Simulation summary

Task: estimate the r2SCAN+rVV10 result for the reaction RuO4 → RuO3* + O* at a full inhibitor layer of octylphosphonic acid (bound by OctPO3H2 → PC8H18O3* + ½ H2; 5.4 per nm²) on bare Cu(111) (1.48 nm² cell) (remark: the inhibitors move aside, over an unknown barrier).
Answer: net Bader charge of the reacting Cu atom at the TS 0.45 e, net Bader charge of the reacting Ru atom at the TS 1.75 e and net Bader charge of the reacting O atom at the TS -1.11 e